DFT results

Crystal  System  Functional  Remark  Result
TaS2  nanosheet, two monolayers in the same orientation, sulfur above sulfur  DFT-LDA  -  density of states within about 0.2 eV of the Fermi energy 0.757 states/eV per atom
ZrTe2  nanosheet, 2L, parallel, top-layer Te over bottom-layer Zr  DFT (PBE)  -  density of states within about 0.2 eV of the Fermi energy 0.318 states/eV per atom
TiSe2  nanosheet, 2L, θ = 180°, Se atop Se  optB88-vdW  -  density of states within about 0.2 eV of the Fermi energy 0.211 states/eV per atom; interlayer binding energy E_b of the two sheets 0.263 J m-2
HfSTe  nanosheet  PBE+D3(BJ)  -  density of states within about 0.2 eV of the Fermi energy 0.225 states/eV per atom
IrO2  nanosheet, two monolayers in the same orientation, oxygen above oxygen  LDA (VWN)  -  density of states within about 0.2 eV of the Fermi energy 0.827 states/eV per atom
Pt3Se4Te2  nanosheet  PBE+D3(BJ)  doubtful  density of states within about 0.2 eV of the Fermi energy 0.242 states/eV per atom
NbS2  nanosheet  vdW-DF-cx  -  density of states within about 0.2 eV of the Fermi energy 0.851 states/eV per atom
VS2  nanosheet, bilayer, 180° twist, S above a hollow site  DFT-LDA  -  density of states within about 0.2 eV of the Fermi energy 0.948 states/eV per atom; spin polarisation near the Fermi level -3.29 %; largest local magnetic moment (spin contribution) 0.090 Bohr magnetons